1. Li7AsF4 [P4/mmm]: HSE06 hybrid DFT calculated bandgap 2.58 eV